Simulation summary

1. O diffusion in the fcc Ag matrix, away from grain boundaries: DFT-PBEsol (remark: the same calculation in r2SCAN missed its lab check) interstitial O hop barrier 0.47 eV
2. O diffusion along the Σ5 (001) twist grain boundary in fcc Cu: DFT-PBEsol (remark: the same calculation in r2SCAN missed its lab check) interstitial O migration energy along [310] 0.26 eV, interstitial O migration energy along [-130] 0.25 eV
3. O diffusion along the coincidence interface of Mo(110) with N-terminated TiN(111), matched at 14:13 surface cells, rotated by 0.8°, TiN strained by 0.2% and -2.7%: RPBE (remark: the same calculation in r2SCAN missed its lab check; an idealized interface) interstitial O migration energy along [-111] 1.60 eV, interstitial O migration energy along [1-12] 1.60 eV